Computed values

1. Y₂O₂(CN₂) (yttrium oxycyanamide) [Fmmm]: hybrid DFT (HSE06) calculated band gap 3.7 eV
2. Fe7Co3Al10 [P2/m], (001) surface: DFT (r2SCAN) surface energy 2.4 J/m2
3. CaPd₄Ga₃ [P6₃/mmc]: DFT (r2SCAN) net magnetic moment 0.0 μB/atom
4. Sc₂SnTe₅ [C2/m]: r2SCAN+rVV10 volume 32 Å³/atom
5. CaMg₂Pd [Cmcm]: DFT (r2SCAN) shear modulus 20 GPa, Young's modulus 52 GPa
6. MgNi₂CoO₆ [R3]: r2SCAN+U largest atomic moment 1.62 μB, magnetisation 0.00 T, lead of parallel spins over the best other order -22 meV per magnetic atom
7. La₄O₅ [R3̄m]: DFT (r2SCAN) largest atomic moment 0.11 μB, magnetisation 0.00 T
8. Mn₃FeIr₂ [Amm2]: DFT (r2SCAN) bulk modulus 166 GPa